crystal; system; method; ⁷Li principal hyperfine coupling constant of smallest magnitude [MHz]; intermediate-magnitude principal component of the ⁷Li HFC tensor [MHz]; largest-magnitude principal value of the ⁷Li hyperfine tensor [MHz]
β-Ga₂O₃; Zr_Ga-Li_Ga associate, charge 0, spin 1/2, on the Ga site with 4 O at a mean 1.84 Å and the Ga site with 6 O at a mean 2.00 Å, about C1 symmetry, nucleus: Li with 4 O at 1.86 to 1.94 Å, part of the defect, 1.94 Å from the atom with the most spin; HSE06 hybrid DFT; 2.78; -5.39; -6.22
hexagonal GaN; Liᵢ-Li_Ga associate, charge 0, spin 1/2, about Cs symmetry, nucleus: Li with 4 N at 1.85 to 2.29 Å, 1 Li at 2.03 Å and 3 Ga at 2.47 to 2.58 Å, part of the defect, 3.11 Å from the atom with the most spin; HSE06 hybrid DFT; 0.88; 1.52; 3.51